Computed values

## glassy phosphosilicate network of composition Si₃₂P₄O₇₄ with 0.125 P atoms per Si, reaction P=O + H2 → P(H)-OH of one molecule with one P=O bond, single site picked for low TS energy, d(P=O) = 1.46 Å, attacked P coordination 4 O, double-bond O coordination 1 P
r2SCAN on r2SCAN+rVV10 geometries results
remark: the same calculation in r2SCAN+rVV10 missed its lab check on reaction energies; the glass is a bond-switching model
reaction energy (from the free gas and the empty glass, negative if favourable): 1.05 eV

## reaction Ni(dmap)2* → Ni(CH3N(CH3)CH2C(CH3)O)(dmap)* + H* on Ni(111), dmap: 1-dimethylamino-2-propoxide
optB88-vdW//rev-vdW-DF2 results
remark: this method puts whole depositions too far uphill
reaction energy (each species adsorbed separately): -0.31 eV